Task: estimate the r2SCAN result for pentavanadium octasulfide [P3m1, No. 156].
Answer: mean atomic volume 17.4 Å3/atom

Task: estimate the r2SCAN result for sulvanite Cu3NbTe4 [P-43m].
Answer: mean atomic volume 26.4 Å3/atom